Computed values

At the DFT-HSE06 level, Al-site Ru (RuAl) in ordered In<sub>0.25</sub>Al<sub>0.75</sub>As (space group P-43m) (ordered phase of the alloy) shows a d<sub>NN</sub>(Ru–As) at q = +1 of 2.38 Å, a Ru displacement from the ideal lattice site, charge state +1 of 0.01 Å, a d<sub>NN</sub>(Ru–As) at q = 0 of 2.41 Å, a Ru displacement from the ideal lattice site, charge state 0 of 0.04 Å, a d<sub>NN</sub>(Ru–As) at q = -1 of 2.44 Å and a Ru displacement from the ideal lattice site, charge state -1 of 0.00 Å. According to DD-RSH-CAM, Ru on Al's site in luzonite Ga3AlAs4 (space group P-43m) (an ordered alloy) has a d<sub>NN</sub>(Ru–As) at q = +1 of 2.36 Å, a Ru displacement from the ideal lattice site, charge state +1 of 0.01 Å, a d<sub>NN</sub>(Ru–As) at q = 0 of 2.38 Å, a Ru displacement from the ideal lattice site, charge state 0 of 0.12 Å, a d<sub>NN</sub>(Ru–As) at q = -1 of 2.41 Å and a Ru displacement from the ideal lattice site, charge state -1 of 0.01 Å.